[PBEsol ΔSCF on r2SCAN+rVV10 geometries] HfO2(001) (monoclinic, clean surface), surface Hf atom (bonded to 4 O, and to C of the adsorbate; 0.8 Å below the adsorbate-free surface's top heavy atom) beside intact adsorbed C2H4, coverage 0.95 per nm² (remark: its lab check passed, but had no case like this; the surface is metastable, as it has a lower form; a bond of the surface opens; less sure for a transition metal in a compound): Hf 4f7/2 chemical shift referenced to the substrate's own Hf 4f7/2 line = -0.25 eV